First-principles data

* polar Pca2₁ orthorhombic ZrO$_{2}$, (001) epitaxial film, in-plane biaxial strain -1%: LDA (remark: not checked against measurements) tr(ε^S)/3 (static, relative) 23.8, κ along the surface normal of the film (static, fixed strain) 25.1, average high-frequency dielectric constant ε$_{∞}$ 5.50, static dielectric constant for E ∥ a (long axis), clamped cell 20.6, ε$_{22}$^S (static) 25.6, polar-axis (c) static dielectric constant, strain-clamped 25.1
* TiO$_{2}$ anatase, monodomain epitaxial (100) film, misfit strain 0%, I41/amd symmetry, ideal anatase cell setting, at 0 K and constant strain: LDA (remark: the same calculation in r2SCAN+rVV10 missed its lab check) mean static dielectric constant ε$_{0}$ 44.7, static out-of-plane permittivity 53.3, ε$_{s}$ along a 53.3, static relative permittivity along the b axis 53.4, static dielectric constant along c 27.4
* polar orthorhombic (Pca21) HfO2 with Al on 12.5% of the cation sites and compensating vacancies on 3.12% of the O sites, with the dopants filling adjacent cation planes in turn, normal to the polar phase's c axis, stress-free, Hf28Al4O62 cell: r2SCAN+rVV10 tr(ε^S)/3 (static, relative) 21.5, static dielectric constant for E ∥ a (long axis), clamped cell 18.5, ε$_{22}$^S (static) 23.5, polar-axis (c) static dielectric constant, strain-clamped 22.7
* Ba-doped, O-deficient tetragonal HfO$_{2}$ (P42/nmc) with Ba on 6.25% of cation sites and compensating vacancies on 3.12% of O sites, cell and ions relaxed to zero stress, single Hf$_{30}$Ba$_{2}$O$_{62}$ SQS cell: HSE06 (remark: the same calculation in r2SCAN+rVV10 missed its lab check; the tetragonal cell is distorted, and is tetragonal only on average) tr(ε^S)/3 (static, relative) 26.5, smallest principal component of the clamped static dielectric tensor 22.1, middle principal static relative permittivity at fixed strain 26.8, ε$_{max}$^S (static, largest principal value) 30.4
* monoclinic (P21/c) ZrO2 with Al on 6.25% of the cation sites, Si on 3.12% of the cation sites and compensating vacancies on 1.56% of the O sites, stress-free, one quasi-random Zr29Al2SiO63 cell: r2SCAN tr(ε^S)/3 (static, relative) 19.2, smallest principal component of the clamped static dielectric tensor 16.6, middle principal static relative permittivity at fixed strain 19.1, ε$_{max}$^S (static, largest principal value) 21.8
* Al-doped, O-deficient tetragonal ZrO$_{2}$ (P42/nmc) with Al on 6.25% of cation sites and compensating vacancies on 1.56% of O sites, cell and ions relaxed to zero stress, single Zr$_{30}$Al$_{2}$O$_{63}$ SQS cell: PBEsol (remark: the same calculation in r2SCAN+rVV10 missed its lab check) tr(ε^S)/3 (static, relative) 44.3, smallest principal component of the clamped static dielectric tensor 20.7, middle principal static relative permittivity at fixed strain 47.9, ε$_{max}$^S (static, largest principal value) 64.4
* polar orthorhombic (Pca21) ZrO2 with La on 6.25% of the cation sites and H on 3.12% of the anion sites, stress-free, one quasi-random Zr30La2O62H2 cell: r2SCAN tr(ε^S)/3 (static, relative) 26.0, static dielectric constant for E ∥ a (long axis), clamped cell 22.0, ε$_{22}$^S (static) 27.8, polar-axis (c) static dielectric constant, strain-clamped 28.3
* TiO$_{2}$ in the rutile structure with Ti partially replaced by In and Sb (2 and 2, respectively, in 8 formula units), lowest arrangement found, stress-free, space group C2/m, the ideal rutile cell's axes a ≤ b, single domain at 0 K and fixed strain: r2SCAN+rVV10 with PBEsol's Born charges and ε∞ (remark: this method missed its lab check; a very soft mode makes the permittivity uncertain along one axis; functionals disagree over twofold along one direction; functionals disagree on whether it's polar; undoped rutile TiO2 comes out much too soft) mean static dielectric constant ε$_{0}$ 770, ε$_{s}$ along a 24.8, static relative permittivity along the b axis 24.8, static dielectric constant along c 2270
* polar orthorhombic Hf$_{0.75}$Zr$_{0.25}$O$_{2}$ (S.G. 29, Pca21), 3.12% O site vacancies, uncompensated, cell and ions relaxed to zero stress, single Hf$_{24}$Zr$_{8}$O$_{62}$ SQS cell: r2SCAN+rVV10 (remark: not checked against measurements) tr(ε^S)/3 (static, relative) 22.1, average high-frequency dielectric constant ε$_{∞}$ 5.20, static dielectric constant for E ∥ a (long axis), clamped cell 19.5, ε$_{22}$^S (static) 23.8, polar-axis (c) static dielectric constant, strain-clamped 23.0
* perovskite LaScO3, (111) film at -2% biaxial strain, space group P21/c, pseudocubic axes a ≤ b ≤ c, single domain at 0 K and fixed strain: r2SCAN+rVV10 with PBEsol's Born charges and ε∞ (remark: not checked against measurements) mean static dielectric constant ε$_{0}$ 27.2, static out-of-plane permittivity 28.3, ε$_{s}$ along a 26.6, static relative permittivity along the b axis 27.6, static dielectric constant along c 27.6
* polar orthorhombic (Pca21) Hf$_{0.5}$Zr$_{0.5}$O$_{2}$ with Ce on 3.12% of the cation sites, cell and ions relaxed to zero stress, single Zr$_{16}$Hf$_{15}$CeO$_{64}$ SQS cell: PBEsol tr(ε^S)/3 (static, relative) 25.0, static dielectric constant for E ∥ a (long axis), clamped cell 21.8, ε$_{22}$^S (static) 27.4, polar-axis (c) static dielectric constant, strain-clamped 25.7
* polar Pca2₁ phase of ZrO$_{2}$ with 6.25 cat.% Al and compensating vacancies on 1.56% of O sites, (111) film, in-plane biaxial strain 0%, a single quasi-random Zr$_{30}$Al$_{2}$O$_{63}$ configuration: r2SCAN (remark: not checked against measurements) tr(ε^S)/3 (static, relative) 29.5, κ along the surface normal of the film (static, fixed strain) 30.6, average high-frequency dielectric constant ε$_{∞}$ 4.91, static dielectric constant for E ∥ a (long axis), clamped cell 21.2, ε$_{22}$^S (static) 29.4, polar-axis (c) static dielectric constant, strain-clamped 37.9